- amorphous SiO2 with 4.1 OH/nm², tetrakis(ethylmethylamido)hafnium adsorbed, 1.45 nm² cell: transition-state theory on rev-vdW-DF2//r²SCAN+rVV10 (remark: not checked against measurements; one patch of a glass that a learned potential made; the slab has a lower form) Arrhenius activation energy of molecular desorption (250 °C) 1.23 eV, log10 of the rate constant of molecular desorption in s⁻¹ (150 °C) 7.2, log10 of the rate constant of molecular desorption in s⁻¹ (250 °C) 10.0, log10 of the rate constant of molecular desorption in s⁻¹ (350 °C) 11.9